Simulation summary

* GeFe2O4 (Fd-3m), -0.75% biaxial strain in the (111) plane: DFT-PBEsol (remark: doubtful) strain along the (111) plane normal 1.005 %
* gamma-cuprous bromide, (111) biaxial strain, ε = -1%: DFT-PBE (remark: doubtful) strain along the (111) plane normal 0.842 %